DFT results

According to r²SCAN, the (211) facet of PdTi6Ge (space group Pm-3) (remark: on (211), next to Ti, at a higher saddle than the lowest, with the bond at 1.73 Å) has a transition-state energy for splitting N2 in r2SCAN of -3.176 eV.

At the r²SCAN level, the (112) facet of Fe2MoB4 (space group Immm) (remark: on (112), next to B and Fe, at a higher saddle than the lowest, with the bond at 1.26 Å) shows a transition-state energy for splitting N2 in r2SCAN of 1.535 eV.